First-principles data

formula & space group & functional & density [g/cm³] & formation energy with respect to competing phases [meV atom⁻¹] & cohesive energy per atom [eV atom⁻¹] \\
\hline
Cs$_{2}$CaH$_{2}$Cl$_{2}$ & No. 139 & r²SCAN+rVV10 & 3.23 & 81 & 3.14 \\